DFT results

AM05 predicts that AlAs$_{3}$Ga$_{2}$ (#20) has a hole effective mass (harmonic mean over directions) of 0.135 m_0.
r2SCAN+D3(BJ) predicts that GeI$_{6}$Sr$_{2}$ (#166) has a hole effective mass (harmonic mean over directions) of 1.504 m_0.
r2SCAN+D3(BJ) predicts that AgCsMgTe$_{2}$ (#67) (remark: doubtful) has a hole effective mass (harmonic mean over directions) of 0.730 m_0.
DFT (r2SCAN) gives BaMgSb$_{2}$Sr (#36) a hole effective mass (harmonic mean over directions) of 0.388 m_0.